Computed values

Crystal	Case	Method	d_C–H of the adsorbed species [Å]
CH4 adsorbed on Al/Co-terminated CoAl(110) precovered with 6.6 Al(CH3) per nm²	0.91 nm² cell	rev-vdW-DF2	1.10